crystal & symmetry & functional & result \\
\hline
tetragonal ThGeS(001) surface & No. 129 & DFT-r2SCAN & electron work function 3.75 eV \\
TiIr & Cmcm & DFT-PBE & magnetic moment 0.00 μB/atom \\